First-principles data

* Hg$_4$Mg$_2$Se$_5$S (#8): SOGGA mixing enthalpy with respect to Imm2 MgHg$_2$S$_3$ and Imm2 MgHg$_2$Se$_3$ -3.509 meV/atom